We ran PBE+D3(BJ) on the point defect V_Se× (next to 3 Sb) in SbAlSe3 in No. 156 (35-atom cell) and found that its mean outward shift of the defect site's first shell of neighbours is -0.164 Å and its largest shift of a host atom is 0.190 Å.
We ran DFT-PBEsol on the point defect V_Lu× in LuCu5 in No. 119 (under -2% of biaxial strain in the (001) plane, 24-atom cell) and found that its mean outward shift of the defect site's first shell of neighbours is -0.043 Å and its largest shift of a host atom is 0.060 Å.
We ran DFT-PBEsol on the point defect V_Nb× in K3TaNb2O9 in No. 38 (30-atom cell) and found that its mean outward shift of the defect site's first shell of neighbours is -0.154 Å and its largest shift of a host atom is 1.307 Å.
We ran DFT-PBE on the point defect V_Ge× (site 1 of 3) in Sn5SiGe6 in No. 157 (36-atom cell) and found that its mean outward shift of the defect site's first shell of neighbours is -0.234 Å and its largest shift of a host atom is 0.394 Å.
We ran DFT-r2SCAN on the point defect V_N× (site 1 of 4) in ScAl5N6 in No. 146 (24-atom cell) and found that its mean outward shift of the defect site's first shell of neighbours is -0.026 Å and its largest shift of a host atom is 0.090 Å.
We ran DFT-r2SCAN on the point defect V_C× (next to 1 Si and 3 Zr) in ZrSiC2 in No. 156 (32-atom cell) and found that its mean outward shift of the defect site's first shell of neighbours is -0.090 Å and its largest shift of a host atom is 0.148 Å.
We ran DFT-r2SCAN on the point defect V_Y× in ordered Y3Al0.5Ga0.5C in No. 225 (30-atom cell) and found that its mean outward shift of the defect site's first shell of neighbours is 0.144 Å and its largest shift of a host atom is 0.144 Å.
We ran DFT-PBE on the point defect Ga_Al× in ordered Ga1.5Al0.5AsBi in No. 156 (32-atom cell) and found that its mean outward shift of the defect site's first shell of neighbours is 0.017 Å and its largest shift of a host atom is 0.020 Å.